Calculated properties

LiScCu4 (F-43m) / HSE06 / K_0: 88 GPa
Zn5PdNi (P4/mmm, No. 123) / MACE-MPA-0 (machine-learned potential) (remark: doubtful: it relaxed to a cell whose proportions differ from the given one's by over 8%) / K_0: 92 GPa